Within DFT-r2SCAN, a Ga atom (neighbours O at 1.89, 1.94, 1.97 and 1.97 Å; H at 1.69 Å; nearest metal In at 3.00 Å; 1.69 Å from the defect) at an O vacancy holding one H (charge +1; as H on metal; the missing O was bonded to 2 In, 1 Ga and 1 Zn; nearest metals Ga at 2.0 Å, In at 2.3 Å, Zn at 2.3 Å, In at 2.4 Å and Zn at 3.3 Å) in non-crystalline InGaZnO4 (remark: such values missed their lab check; a learned potential made the glass) is found to have a ⁷¹Ga QCC (C_Q) of -7.9 MHz and an electric field gradient asymmetry parameter of 0.71.